Simulation summary

VKSe2 (space group C2/c, No. 15) | MACE-MPA-0 (machine-learned potential) (remark: doubtful: it relaxed to a cell whose proportions differ from the given one's by over 8%) | bulk modulus: 15 GPa
NbWMo2S8 (space group Pmm2) | GFN1-xTB (tight binding) (remark: doubtful: it relaxed to a cell whose proportions differ from the given one's by over 8%) | bulk modulus: 54 GPa
In2CuPS2 (space group I-4m2, No. 119) | DFT (PBEsol) | bulk modulus: 72 GPa
Ge5SiN8 (space group F-43m) | PET-OMat-S (machine-learned potential) | bulk modulus: 221 GPa
TiSi5N8 (space group I-4) | MACE-MPA-0 (machine-learned potential) | bulk modulus: 227 GPa
Ti2SrSnO6 (space group Fm-3m, No. 225) | DFT (PBEsol) | bulk modulus: 188 GPa
rock-salt PbSe | DFT (PBE) | bulk modulus: 47 GPa; vs observed: bulk modulus = 50 GPa
Y2InN3 (space group C2/m) | PET-OMat-S (machine-learned potential) | bulk modulus: 146 GPa